Ag (space group Fm3̄m), P = 6 GPa; r2SCAN (remark: doubtful); DOS within ~0.2 eV of EF: 0.249 states/eV per atom